Calculated properties

Crystal  Space group  Case  Method  Remark  Result
TiSi₂  No. 70  C54 structure, axes b < a < c, in compression along [010], other stresses relaxed  r2SCAN  -  Si–Si bond length (most elongated bond, 10% compressive strain) 2.738 Å; Si–Si bond length (most elongated bond, 12% compressive strain) 2.781 Å
organosilicate glass (SiCOH) with CH3/Si = 1/3 (Si₃₀C₁₀O₅₅H₃₀ model)  -  reaction Si-O + HCl → Si-Cl + H-O of one molecule with one Si-O bond, at one 1.63 Å bond picked as typical, with the attacked Si bonded to 3 O and 1 C, and the leaving O to 2 Si at an angle of 144° to the bond, at the transition state  r2SCAN+rVV10  the glass is a bond-switching model; the highest of 2 saddles  Bader atomic charge Q of the attacked silicon centre 3.05 e; Bader charge q(O) of the leaving atom -1.49 e; atoms-in-molecules (AIM) net charge of the molecule's chlorine -0.77 e; transferred-H Bader charge 0.66 e
Al  Fm-3m  Au on Al's site  r2SCAN  the same calculation in PBEsol missed its lab check  one third of the trace of the isotropic elastic dipole tensor, Tr(P)/3 (positive if the defect expands the lattice) 0.2 eV
N solute at the Σ11 (113)/[11̄0] symmetrical tilt grain boundary of bcc Mo  -  one solute atom per 0.99 nm²  r2SCAN  this method missed its lab check  energy change on moving the solute from an interstitial site in bulk Mo to the most stable segregation site -2.53 eV
CoSi₂  No. 225  magnesium interstitial (Mgᵢ)  PBEsol  not checked against measurements  formation energy relative to the most stable Mg site in the extreme Co-rich limit, where a native defect has zero formation energy 0.11 eV; formation energy relative to the most stable Mg site in the extreme Si-rich limit, where a native defect has zero formation energy 0.00 eV; formation energy relative to the most stable Mg site, at the midpoint of the chemical potential range 0.00 eV
3C-SiC  -  lithium interstitial (Liᵢ), charge +1, no free-carrier scattering, 1e20 defects/cm³  r2SCAN + T-matrix and Boltzmann transport  this method missed its lab check on dopants that give free carriers; the defect's scattering is probably a little low  mean phonon relaxation rate due to defect scattering at 2 THz 0.037 ns⁻¹; mean phonon relaxation rate due to defect scattering at 3 THz 0.21 ns⁻¹; mean phonon relaxation rate due to defect scattering at 4 THz 0.71 ns⁻¹; mean phonon relaxation rate due to defect scattering at 6 THz 3.8 ns⁻¹; mean phonon relaxation rate due to defect scattering at 8 THz 18 ns⁻¹; mean phonon relaxation rate due to defect scattering at 12 THz 65 ns⁻¹
decomposition of adsorbed hexafluoroacetylacetonate to adsorbed CF₃C(O)CC(CF₃)O and adsorbed H on Ru(0001)  -  hfac: hexafluoroacetylacetonate  optB88-vdW//rev-vdW-DF2  the same calculation in rev-vdW-DF2 missed its lab check  activation energy from the adsorbed reactant 0.95 eV
TaPd  P4/nmm  r2SCAN structure  HSE06  -  average Fermi velocity 7.12 ×10⁵ m/s
H-covered Si(001)-2×1  -  neutral S atom on Si's site, 2.36 nm² cell  RPBE//r2SCAN+rVV10  r2SCAN+rVV10 missed its lab check; includes a rearrangement of the surface  E_seg(9→1), top layer, negative = favourable -0.48 eV; ΔE_seg (L9 → L3, sub-dimer-row site), <0 favourable -0.37 eV
alpha-quartz SiO2  P3221  Be on Si's site, in its lowest form at each charge  HSEsol  the spin is unsure; not checked against measurements  transition level ε(0/−1) measured from the VBM 2.38 eV
ligand-exchange channel of the gas-phase WCl₆ + SiH₃N(CH₃)₂ reaction leading to W(N(CH₃)₂)Cl₅ + SiH₃Cl  -  -  ωB97X-D3(BJ)  -  reaction entropy change ΔS at 298 K and a pressure of 1 bar 13.3 J/(mol K); ΣZPE(products) − ΣZPE(reactants) 0.7 kJ/mol
wurtzite-structure AlN with 45.8% of its cation sites occupied by Sc  -  stress-free, one quasi-random Al26Sc22N48 cell, single domain  HSE06  functionals disagree widely  thin-film piezoelectric coefficient d33,f along c, substrate-clamped 23.43 pm/V